Calculated properties

We ran revPBE on Sb [Cmmm] (remark: doubtful: it includes the strain energy of another functional's geometry) and found that its E − E(Pm-3m) is -17.16 meV per atom.
When PZO (PbZrO3) [P4mm] is calculated with PBE+rVV10L (remark: doubtful: it includes the strain energy of another functional's geometry), the E − E(Pm-3m) is -31.50 meV per atom.
We ran HSEsol on lead hafnate (PbHfO3) [P4mm] (remark: doubtful: it includes the strain energy of another functional's geometry) and found that its E − E(Pm-3m) is -33.87 meV per atom.
When cubic PTO [Pm-3m] (started as Pmmm) is calculated with TPSS (remark: doubtful: it includes the strain energy of another functional's geometry), the E − E(Pm-3m) is -0.02 meV per atom.
We ran DFT (PBEsol) on yttrium orthoaluminate (YAlO3) [R-3c] and found that its E − E(Pm-3m) is -102.4 meV per atom.
When cesium lead bromide (CsPbBr3) [Amm2] is calculated with WC (remark: doubtful: it includes the strain energy of another functional's geometry), the E − E(Pm-3m) is -9.31 meV per atom.
When SZO (SrZrO3) [Cmcm] is calculated with rigid-ion Morse (force field), the E − E(Pm-3m) is -18.29 meV per atom.
We ran DFT (PBE) on cubic STO (started as Pmmm) and found that its E − E(Pm-3m) is 0.04 meV per atom.